[r2SCAN] monoclinic PdNb2Te6 (C2/m), -1.5% strain applied along the [010] axis: electronic DOS in a window of about ±0.2 eV centered on the Fermi energy = 0.246 states/eV per atom
[PET-OMat-S (machine-learned potential)] orthorhombic ordered Ta0.25Nb0.75N (Pmm2): V/N = 11 Å3/atom
[HSE12s] tetragonal Ti2RuNiAs2 (I-42d): calculated electronic band gap = 0.7 eV
[LDA] orthorhombic La2AsSe (Pmmn): electronic DOS in a window of about ±0.4 eV centered on the Fermi energy = 0.451 states/eV per atom
[CAM-B3LYP] Ga4AlAs2Sb3 (Imm2), +2% biaxial strain in the (100) plane: calculated electronic band gap = 3.2 eV
[rev-vdW-DF2] monoclinic Li4Ge2S5O (Cm): calculated direct band gap = 0.714 eV
[PET-OMat-S (machine-learned potential)] orthorhombic NiIr2Cu5 (Pmmm): incompressibility = 191 GPa
[SCAN] ZrSn3Se6Te2 (P3m1): electronic DOS in a window of about ±0.4 eV centered on the Fermi energy = 0.212 states/eV per atom
[r2SCAN] orthorhombic Y7Ni2TeSe (Imm2): V/N = 26 Å3/atom
[MEAM (force field)] tetragonal Cr8Co (I4/mmm): V/N = 12 Å3/atom
[PBEsol] Ni6Al5Ge (Cmmm): incompressibility = 174 GPa
[LDA] hexagonal SnMg2F6 (P-62m), -1% strain applied along the [0001] axis: calculated electronic band gap = 3.6 eV